Compound, Space group, System, Theory, Theoretical bandgap energy [eV]
InAl4As2Sb3, Cm, +2% uniaxial strain along [010], optB88-vdW, 1.0